With PBEsol+D3(BJ), we obtain for Cl₂Na (I4/mmm, No. 139) a formation energy of -1.5 eV per atom.

With PBEsol, we obtain for CsH₂IS (Pmma, No. 51) (at the lattice parameters of RbH₂SI) (remark: without LO-TO splitting) a highest zone-center phonon of 2340 cm⁻¹.

With HSE06, we obtain for SrZnC2O6 (R-3) an electron effective mass of 0.88 electron masses.

With r2SCAN, we obtain for YAlO3 (Pnma) (-1.6% biaxial strain in the (001) plane) (remark: without LO-TO splitting) a highest zone-center phonon of 767 cm⁻¹.

With r2SCAN, we obtain for Ba₃Ga₄Si₄Sr (P6̄m2, No. 187) a formation energy of -0.5 eV per atom.

Calculations on Cd₄S₂SeTe (P4̄m2, No. 115) with PET-MAD-S 1.6 (machine-learned potential) yield a volume of 28 Å³ per atom.

Calculations on C₃Ti₂Zr (Immm, No. 71) with PET-OMat-S (machine-learned potential) yield a formation energy of -0.8 eV per atom.

Calculations on Ti3W5 (Im-3m) with PBEsol yield a density of states within about 0.2 eV of the Fermi level of 1.253 states/eV per atom, a shear modulus (Hill average) of 65.61 GPa, a Young's modulus (Hill average) of 180.1 GPa, an elastic constant C11 of 322.6 GPa, an elastic constant C12 of 190.6 GPa and an elastic constant C44 of 65.35 GPa.

With PBEsol, we obtain for AsIr₂SbTe₂ (Pm, No. 6) a density of 10.72 g/cm³, a mean distance to the nearest neighbour of 2.557 Å, a mean distance from As to its 4 nearest neighbours of 2.580 Å and a mean distance from Sb to its 4 nearest neighbours of 2.651 Å.

With PBEsol, we obtain for C₃GeSn₂ (P3m1, No. 156) (remark: without LO-TO splitting) a highest zone-center phonon of 728 cm⁻¹.

Calculations on GaPSSe₃ (P1, No. 1) with r2SCAN (remark: without LO-TO splitting) yield a highest zone-center phonon of 507 cm⁻¹.

With HSE06, we obtain for Au₂BaP₄ (Fddd, No. 70) (-1% biaxial strain parallel to (010)) a computed smallest direct gap of 1.184 eV, an energy relative to the unstrained cell of 0.760 meV/atom and a mean in-plane stress, positive in tension of -0.521 GPa.

Calculations on Rb₃SbTe₃ (R3m, No. 160) (at the lattice parameters of Cs₃SbTe₃) with MACE-MPA-0 (machine-learned potential) yield a lowest optical phonon at the zone centre (negative if imaginary) of 29.00 cm⁻¹.

With LDA+SOC, we obtain for Sn3Ge3Pb4 (R3m) a density of states within about 0.2 eV of the Fermi level of 0.176 states/eV per atom.

Calculations on Pd₄Ti (I4/m, No. 87) (at the lattice parameters of CrPd₄) with HSE06 yield a computed band gap of 0.0 eV.

With LDA, we obtain for CNbSnTi (P6₃mc, No. 186) (at the lattice parameters of TiNbGaC) a density of states within about 0.2 eV of the Fermi level of 0.460 states/eV per atom.

Calculations on Pb₄SeSn₂Te₅ (P3m1, No. 156) with MACE-MPA-0 (machine-learned potential) yield an elastic constant C44 of 26.10 GPa, a Poisson's ratio (Hill average) of 0.279, a longitudinal speed of sound in a polycrystal of 2.895 km/s, a transverse speed of sound in a polycrystal of 1.603 km/s and an elastic Debye temperature of 164.7 K.

With PBEsol+DMFT, we obtain for HfSe₂Te₂V (P6̄m2, No. 187) (at the lattice parameters of HfMoSe₂Te₂) a computed band gap of 0.0 eV.

Calculations on AgAlMg (Cmcm, No. 63) with PBEsol yield a volume of 18 Å³ per atom.

With LDA, we obtain for BeGe₂MgP₄ (I4̄, No. 82) (-1.2% biaxial strain parallel to (001)) a computed smallest direct gap of 1.167 eV.

Calculations on GaNaO₂ (I4̄2d, No. 122) (-3% biaxial strain parallel to (100)) with HSE06+BSE yield a refractive index at 589 nm with excitons of 1.861.

When unstrained CdS (cubic, F-43m) is measured, the band gap is 2.41 eV. With DD-PBE0, we obtain for zinc-blende CdS (F4̄3m, No. 216) (+2% biaxial strain parallel to (111)) a computed band gap of 1.9 eV.

As measured, In0.25Ga0.75As (alloy, F-43m) has a band gap of 1.18 eV (film, strained on GaAs, optical measurement). Calculations on InGa3As4 (Pmm2) (+0.5% biaxial strain in the (010) plane) with HISS yield a computed band gap of 1.4 eV.

Calculations on Ag₂AlBS₄ (I4̄, No. 82) ((001) in-plane biaxial strain of +1.5%, no out-of-plane cell relaxation) with r2SCAN yield an energy relative to the unstrained cell of 4.654 meV/atom and a mean in-plane stress, positive in tension of 2.550 GPa.